Compound, System, Method, Remark, Result
the aqueous cleavage of the Si-F bond of SiH(SiH3)2-F (a cluster model of silicon after a halogen's etch) by water (helped by HF), "3 further explicit waters, etchant at 1 mol/L, direct path with no adduct", r2SCAN-D4/SMD//B3LYP-D4, this method missed its lab check, activation free energy at 25 °C (largest rise from the reactants or any earlier minimum) 60.3 kJ mol⁻¹; log10 of the per-bond transition state theory rate in s⁻¹ at 25 °C in 1 M etchant 2.2
cleavage of the Si–O bond by aqueous H₂PO₄⁻ in the SiF₃-OSiH₃ cluster model of SiO₂, "with 3 extra explicit water molecules and 1 M etchant, via an associative route other than the lowest route identified", r2SCAN-D4/SMD//B3LYP-D4, this method missed its lab check, activation free energy at 25 °C (largest rise from the reactants or any earlier minimum) 31.3 kJ mol⁻¹
"attack by H₂O₂, with retention of its O–O bond, that ruptures the Ta–O bond of a TaO(OH)₂-OTaO(OH)₂ cluster representing Ta₂O₅ in aqueous medium", "3 additional explicit H₂O, etchant at 1 mol L⁻¹, path starting with binding of the new group at the metal center", PBE0-D3(BJ)/SMD//B3LYP-D4, "this method missed its lab check; the metal has fewer neighbors than in many solids, so may react far more easily than its film; the metal may hold too few waters; ωB97M-V's barriers on metals are below measured ones; forms with a further bridge, which can be much lower, were left out", activation free energy at 25 °C (largest rise from the reactants or any earlier minimum) 59.0 kJ mol⁻¹; log10 of the per-bond transition state theory rate in s⁻¹ at 25 °C in 1 M etchant 2.5
"aqueous acidic Si–N hydrolysis in a silicon nitride cluster model (ring Si(OH)₂NH(SiH₂NH), site Si(OH)₂-NH, acid H₃O⁺)", "extra explicit waters: 3, etchant: 1 M, mechanism: associative", r2SCAN-D4/SMD//B3LYP-D4, this method missed its lab check; ωB97M-V's Si-N barriers are far below those from measured etch rates, activation free energy at 25 °C (largest rise from the reactants or any earlier minimum) 11.2 kJ mol⁻¹; log10 of the per-bond transition state theory rate in s⁻¹ at 25 °C in 1 M etchant 10.8
aqueous cleavage of the Si-O bond of Si(OH)2-O in the ring Si(OH)2O(SiH2O)4 (a cluster model of SiO2) by water, "3 additional explicit water molecules, pure water, associative pathway, not the lowest one found", r2SCAN-D4/SMD//B3LYP-D4, this method missed its lab check, activation free energy at 25 °C (largest rise from the reactants or any earlier minimum) 69.3 kJ mol⁻¹
the aqueous cleavage of the Y-O bond of Y(OH)2(H2O)-OSi(OH)3 (a cluster model of a silicate of Y) by H3PO4, "3 further explicit waters, etchant at 1 mol/L, a path on which the metal first binds the new group", LC-ωPBE-D3(BJ)/SMD//B3LYP-D4, "this method missed its lab check; rough, as its top isn't a saddle; the metal has fewer neighbors than in many solids, so may react far more easily than its film; the metal may hold too few waters; ωB97M-V's barriers on metals are below measured ones; forms with a further bridge, which can be much lower, were left out", Gibbs energy of activation at 25 °C taken as the largest increase from the reactants or any preceding minimum on or off the reaction path 44.6 kJ mol⁻¹; log10 of the per-bond transition state theory rate in s⁻¹ at 25 °C in 1 M etchant 5.0
cleavage of the Si–N bond of the silicon nitride cluster model Si(NHSiH₃)₃-NH₂ by H₂SO₄ in aqueous solution, "associative reaction path, 1 M etchant as a preformed complex, 3 added explicit waters", LC-ωPBE-D3(BJ)/SMD//B3LYP-D4, this method missed its lab check; ωB97M-V's Si-N barriers are far below those from measured etch rates, "activation free energy at 25 °C (largest rise from the reactants or any earlier minimum) 30.7 kJ mol⁻¹; log₁₀(k_TST/s⁻¹) per bond (25 °C, [preassociated etchant] = 1 M) 7.4"
"Zr(OH)₃-NH₂ + HF reaction in water (Zr–N cleavage, cluster model of an oxidized Zr nitride surface)", "3 additional explicit H₂O, etchant at 1 mol L⁻¹, path starting with binding of the new group at the metal center", ωB97M-V/C-PCM//B3LYP-D4, "this method missed its lab check; the metal has fewer neighbors than in many solids, so may react far more easily than its film; the metal may hold too few waters; ωB97M-V's barriers on metals are below measured ones", activation free energy at 25 °C (largest rise from the reactants or any earlier minimum) 61.0 kJ mol⁻¹; log10 of the per-bond transition state theory rate in s⁻¹ at 25 °C in 1 M etchant 2.1